DFT results

Ca2Au3Bi [P6/mmm]; DFT (r2SCAN); dip position in the reflection spectrum: 550 nm; reflectivity at the dip wavelength: 36 %
Y2ZnTiO6 [P21/c]; DFT (r2SCAN); mean Bader atomic volume of yttrium: 12.1 Å³; mean Bader atomic volume of zinc: 8.5 Å³; mean Bader atomic volume of titanium: 6.7 Å³; mean Bader atomic volume of oxygen: 12.4 Å³
Pd6Ag5Sb [Immm]; DFT (r2SCAN); cell volume per atom: 16.4 A^3/atom
Ra2PBr [R-3m]; r2SCAN+rVV10 shifted to the HSE06 gap; long-wavelength limit of the optical refractive index n_∞: 2.29; high-frequency dielectric constant ε_∞: 5.25; refractive index at 589 nm: 2.65; Δn(λ → ∞): 0.025; refractive-index anisotropy at 589 nm: 0.122; photon energy hν at the 1 per micron onset of direct absorption: 1.95 eV
half-Heusler YbPtSb; DFT (r2SCAN); largest sphere-integrated spin magnetisation: 0.51 μ_B
LaCuAl [Pnma]; DFT (r2SCAN); elastic constant C11: 129 GPa; elastic constant C12: 22.3 GPa; elastic constant C13: 50.9 GPa; elastic constant C22: 107 GPa; elastic constant C23: 34.0 GPa; elastic constant C33: 78.4 GPa
Sr2AgF6 [P-1]; hybrid DFT (HSE06); maximum absolute site-projected moment within Ag spheres: 0.63 μ_B
NdRhGe [Pnma]; DFT (r2SCAN); mean Bader atomic volume of neodymium: 19.4 Å³; mean Bader atomic volume of rhodium: 21.0 Å³; mean Bader atomic volume of germanium: 19.3 Å³
AuSe2Br6 [P-1]; hybrid DFT (HSE06); maximum absolute site-projected moment within Au spheres: 0.29 μ_B
VFePt14 [P4/mmm]; DFT (r2SCAN); absolute value of the spin moment μ_S at the V site (SOC included): 1.05 μ_B; absolute value of the spin moment μ_S at the Fe site (SOC included): 3.54 μ_B; net spin magnetisation including spin-orbit coupling: 6.27 μB per formula unit
La4Pd5Pt2 [P2/m]; DFT (r2SCAN); elastic constant C11: 140 GPa; elastic constant C12: 73.4 GPa; elastic constant C13: 76.4 GPa; elastic constant C22: 135 GPa; elastic constant C23: 80.7 GPa; elastic constant C33: 134 GPa
Ca2Cu4Ga5 [Immm]; DFT (r2SCAN); E_form: -0.28 eV per atom